Computed values

Within r²SCAN+rVV10, the •Ge≡Ge3 defect near the SiO2/Ge(001) interface (1.1 Å into the Ge from interface 2, total charge 0, reaction: Ge• + H2O → Ge-OH + H) (remark: one path at one site in one model; the released atom ends up bonded, not free; a higher saddle may be missing; not checked against measurements) is found to have an apparent activation energy relative to the separated neutral dangling bond and gas-phase H2O of 1.09 eV.